First-principles data

LaAgZnAs2 (P3m1) (+5.4% shear strain between [1-100] and [0001]) was studied in MACE-MPA-0 (machine-learned potential), where its energy relative to the unstrained cell equals 3.095 meV/atom and its shear stress equals 0.931 GPa. Within GFN1-xTB (tight binding), 2H-Si0.5Ge0.5 (under uniaxial strain of -3.6% in the [0001] direction, other dimensions fixed) is found to have an energy relative to the unstrained cell of 15.32 meV/atom and a uniaxial stress, positive in tension of -6.099 GPa. Within PBE+SOC, β-tin monotelluride (+2% biaxial strain in (110), no Poisson relaxation) is found to have an energy relative to the unstrained cell of 7.475 meV/atom and a mean in-plane stress, positive in tension of 1.674 GPa. Within MEAM (force field), Mn2CoNi (Pmmm) (-1.5% biaxial strain in the (001) plane) is found to have an energy relative to the unstrained cell of 4.430 meV/atom and a mean in-plane stress, positive in tension of -4.119 GPa. Within Tersoff (force field), ordered Ge0.75Si0.25 (P-6m2) (uniaxial strain ∥ [0001]: -1%) is found to have an energy relative to the unstrained cell of 1.100 meV/atom and a uniaxial stress, positive in tension of -1.612 GPa. Within MACE-MPA-0 (machine-learned potential), ordered Cd0.25Zn0.75O (Cm) (-1% isotropic strain within the (100) plane) is found to have an energy relative to the unstrained cell of 1.418 meV/atom and a mean in-plane stress, positive in tension of -1.703 GPa. Within PBE+D3, AlBNP (P-6m2) (+1.5% biaxial strain in (0001), no Poisson relaxation) is found to have an energy relative to the unstrained cell of 11.26 meV/atom and a mean in-plane stress, positive in tension of 7.878 GPa. Within PET-OMAD-S (machine-learned potential), barium lead hafnium oxide (BaPbHf2O6) (P4/mmm) (-2.4% isotropic strain within the (001) plane) is found to have an energy relative to the unstrained cell of 20.66 meV/atom and a mean in-plane stress, positive in tension of -10.32 GPa. Within PBE+D3(BJ), SbSI (antimony sulfide iodide) (Pnma) (+2% biaxial strain in (001), no Poisson relaxation) is found to have an energy relative to the unstrained cell of 3.898 meV/atom and a mean in-plane stress, positive in tension of 1.052 GPa. Within PET-OMat-S (machine-learned potential), a sheet of ordered Zr0.5Ti1.5Te2P (strained +1.5% along both in-plane axes) is found to have an energy relative to the unstrained cell of 4.031 meV/atom and a mean in-plane stress, positive in tension of 1.765 N/m. NiPtGeSi (Pm) (-1% isotropic strain within the (010) plane) was studied in PET-OMat-S (machine-learned potential), where its energy relative to the unstrained cell equals 1.595 meV/atom and its mean in-plane stress, positive in tension equals -1.732 GPa. ordered Sc0.25In0.25Al0.5N (I-4) (uniaxial strain ∥ [001]: -1.2%) was studied in PET-OMAD-S (machine-learned potential), where its energy relative to the unstrained cell equals 0.546 meV/atom and its uniaxial stress, positive in tension equals -1.148 GPa. Within MACE-MPA-0 (machine-learned potential), a sheet of tantalum palladium selenide (Ta2PdSe6) (uniaxially strained in-plane by -1.6%, normal to a shortest lattice vector) is found to have an energy relative to the unstrained cell of 2.367 meV/atom and a uniaxial stress, positive in tension of -1.335 N/m. Within GGA-PBEsol, Na6S5O (P3) (+2% uniaxial strain along [1-100], other dimensions held) is found to have an energy relative to the unstrained cell of 1.286 meV/atom and a uniaxial stress, positive in tension of 0.967 GPa. Within LDA, AlBN2 (R3m) (+0.5% uniaxial strain along [0001]) is found to have an energy relative to the unstrained cell of 0.407 meV/atom and a uniaxial stress, positive in tension of 3.290 GPa. Within PET-OMat-S (machine-learned potential), MnCoPdNi (Pmmm) (-1% biaxial strain in the (100) plane) is found to have an energy relative to the unstrained cell of 1.507 meV/atom and a mean in-plane stress, positive in tension of -1.952 GPa. Within PET-OMat-S (machine-learned potential), a sheet of tungsten molybdenum rhenium sulfide (WMo2Re2S10) (strained +1.2% along both in-plane axes) is found to have an energy relative to the unstrained cell of 3.920 meV/atom and a mean in-plane stress, positive in tension of 1.744 N/m. Within PET-OMat-S (machine-learned potential), the Ni-Fe compound NiFe (C2/m) (uniaxial strain ∥ [010]: -3%) is found to have an energy relative to the unstrained cell of 8.378 meV/atom and a uniaxial stress, positive in tension of -8.482 GPa. Within PET-OMAD-S (machine-learned potential), Nb2CN (P4/nmm) (-0.8% uniaxial strain along [001]) is found to have an energy relative to the unstrained cell of 0.991 meV/atom and a uniaxial stress, positive in tension of -3.776 GPa. Within LDA, a sheet of MoS2 (molybdenum(IV) sulfide) (uniaxially strained in-plane by -1.6%, normal to a shortest lattice vector) is found to have an energy relative to the unstrained cell of 3.207 meV/atom and a uniaxial stress, positive in tension of -2.308 N/m. Within LDA, GaAlNP (P3m1) (-1.2% uniaxial strain along [11-20]) is found to have an energy relative to the unstrained cell of 0.974 meV/atom and a uniaxial stress, positive in tension of -1.481 GPa. half-Heusler MgLiP (under uniaxial strain of +1% in the [110] direction, other dimensions fixed) was studied in GGA-PBEsol, where its energy relative to the unstrained cell equals 0.549 meV/atom and its uniaxial stress, positive in tension equals 1.113 GPa. Within BKS (force field), SiO2 (silicon dioxide) (P6222) (uniaxial strain ∥ [0001]: -2.25%) is found to have an energy relative to the unstrained cell of 2.168 meV/atom and a uniaxial stress, positive in tension of -2.163 GPa. Within PET-OMAD-S (machine-learned potential), ordered Ge0.5Si0.5O2 (P21/c) (uniaxial strain ∥ [001]: +0.75%) is found to have an energy relative to the unstrained cell of 0.479 meV/atom and a uniaxial stress, positive in tension of 2.380 GPa.